AlSeCl (P21/m): theory against experiment

Density
- calculated, r2SCAN+rVV10: 2.98 g/cm³
- experiment: 2.43 g/cm³ (monoclinic)